DFT results

[DFT (PBE)] Sn4Ge3 (C2/m), at 6 GPa: volume = 23.1 Å³ per atom